Crystal & Space group & Functional & Result \\
\hline
Be$_{3}$RuTi$_{4}$ & Im$\bar{3}$m, no. 229 & WC & density of electronic states g(E) within roughly 0.4 eV on either side of the Fermi level 0.512 states/eV per atom \\
CaCoAlSi$_{2}$ & I$\bar{4}$m2, no. 119 & hybrid DFT (HSE06) & density of electronic states g(E) within roughly 0.2 eV on either side of the Fermi level 0.334 states/eV per atom; Hill-averaged shear modulus G$_{H}$ 66.33 GPa; polycrystalline Young's modulus (Hill) 164.8 GPa; C11 176.2 GPa; C12 59.31 GPa; C13 66.44 GPa \\
Cu2AlGaSe2Te2 & C2 & DFT-LDA & directionally averaged hole effective mass (harmonic mean) 0.166 m₀; Hill-averaged shear modulus G$_{H}$ 29.86 GPa; polycrystalline Young's modulus (Hill) 78.06 GPa; largest normal-mode wavenumber at the simulation cell's Brillouin-zone center 331.5 cm⁻¹; ν$_{VRH}$ 0.307; longitudinal sound speed in the polycrystalline material 4.379 km s⁻¹ \\
ZrIr$_{2}$Ga & I4/mmm, no. 139 & hybrid DFT (HSE06) & density of electronic states g(E) within roughly 0.4 eV on either side of the Fermi level 0.189 states/eV per atom; largest normal-mode wavenumber at the simulation cell's Brillouin-zone center 279.2 cm⁻¹ \\